DFT results

Ba$_{2}$TiSnO$_{6}$ (space group No. 123) was studied in DFT (LDA), where its calculated lowest direct band-gap energy E$_{dir}$ equals 2.031 eV.
ordered W$_{0.25}$Mo$_{0.75}$S$_{1.5}$Se$_{0.5}$ (space group No. 44) (sheared by +5.4% between the [001] and [100] axes) was studied in hybrid DFT (HSE06), where its calculated lowest direct band-gap energy E$_{dir}$ equals 1.464 eV.